Simulation summary

formula; space group; method; average distance from the Bi site to its 4 nearest neighbors [Å]
AlBiSc2O6; Cm; DFT-PBEsol; 2.256
Ga3BiN4; Pm; DFT-PBE; 2.340
In3PAsBi; Pm; DFT-PBE; 2.886
BiInSc2O6; Cm; DFT-PBEsol; 2.331
InAlGa2As2Bi2; Pm; DFT-PBEsol; 2.762
Bi2Mg2O7; C2/m; DFT-r2SCAN; 2.011